{"formula": "methylated amorphous SiO2 as a model for SiOCH, with 2.8 Si–CH3 nm⁻² and 1.4 OH nm⁻²", "case": "hydridodimethylaluminium adsorbed, surface cell area 1.45 nm²", "xc": "transition-state theory on ωB97M-V//r²SCAN+rVV10", "remark": "not checked against measurements; one patch of a glass that a learned potential made; the slab may have a lower form", "Arrhenius activation energy Ea,des for desorption of the intact molecule, T = 250 °C [eV]": 0.99, "log10 of the molecular desorption rate constant in s⁻¹ at 150 °C": 5.8, "log10 of the molecular desorption rate constant in s⁻¹ at 250 °C": 8.1, "log10 of the molecular desorption rate constant in s⁻¹ at 350 °C": 9.6, "log10 of the molecular desorption rate constant in s⁻¹ at 450 °C": 10.7}